Calculated properties

SrCo2N2 [I4/mcm] by DFT (r2SCAN) → cell parameter a 6.000 angstrom, c-axis lattice parameter 8.311 angstrom
CV2 [P-3m1], Sb_V, site fraction 1/18 by DFT (r2SCAN) → cell parameter a 2.893 angstrom, c-axis lattice parameter 4.563 angstrom, mean dopant–neighbour distance over the 3 closest atoms 2.339 angstrom, lattice volume change on a per-atom basis 2.526 %
Cu3In [P63/mmc] by DFT (r2SCAN) → cell parameter a 5.449 angstrom, c-axis lattice parameter 4.317 angstrom, ρ 9.139 g cm⁻³, average nearest-neighbour interatomic distance 2.598 angstrom, shortest interatomic distance d_min 2.556 angstrom
MoVTe4 [P-3m1], In_V, site fraction 1/6 by r2SCAN+rVV10 → cell parameter a 3.596 angstrom, c-axis lattice parameter 28.30 angstrom, mean dopant–neighbour distance over the 6 closest atoms 2.960 angstrom, lattice volume change on a per-atom basis 1.947 %
SrAgIn2 [R-3m] by DFT (r2SCAN) → cell parameter a 4.709 angstrom, c-axis lattice parameter 17.94 angstrom, ρ 6.149 g cm⁻³, average nearest-neighbour interatomic distance 3.000 angstrom, shortest interatomic distance d_min 2.842 angstrom
WRh2Al [P4/mmm] by DFT (r2SCAN) → cell parameter a 2.824 angstrom, c-axis lattice parameter 6.980 angstrom
SrCuGa2Al [I-4m2], Au_Cu, site fraction 1/5 by DFT (r2SCAN) → cell parameter a 4.262 angstrom, c-axis lattice parameter 10.96 angstrom, mean dopant–neighbour distance over the 4 closest atoms 2.663 angstrom, lattice volume change on a per-atom basis 1.019 %
AgInSe2 [R-3m], Pt_Ag, site fraction 1/7 by DFT (PBEsol) → cell parameter a 3.951 angstrom, c-axis lattice parameter 19.19 angstrom, mean dopant–neighbour distance over the 6 closest atoms 2.579 angstrom, lattice volume change on a per-atom basis -0.227 %
C54 TiSi2 [Fddd], V substituting for Ti, 1 in 12 by DFT (r2SCAN) → cell parameter a 4.760 angstrom, b-axis lattice constant 8.194 angstrom, c-axis lattice parameter 8.506 angstrom, mean dopant–neighbour distance over the 10 closest atoms 2.633 angstrom, lattice volume change on a per-atom basis -0.939 %
MgCdSe2 [Cm], Ga_Cd (site 2 of 2), site fraction 1/8 by DFT (r2SCAN) → cell parameter a 14.16 angstrom, b-axis lattice constant 4.280 angstrom, c-axis lattice parameter 7.373 angstrom, mean dopant–neighbour distance over the 4 closest atoms 2.575 angstrom, lattice volume change on a per-atom basis -0.062 %
hcp Co, Ti_Co, with 4.17% titanium by DFT (PBEsol) (remark: doubtful) → cell parameter a 2.465 angstrom, c-axis lattice parameter 3.988 angstrom, mean dopant–neighbour distance over the 12 closest atoms 2.497 angstrom, lattice volume change on a per-atom basis 1.194 %
AgZn2AlTe4 [I-42m], In_Al, site fraction 1/4 by DFT (r2SCAN) → cell parameter a 6.245 angstrom, c-axis lattice parameter 12.30 angstrom, mean dopant–neighbour distance over the 4 closest atoms 2.789 angstrom, lattice volume change on a per-atom basis 1.345 %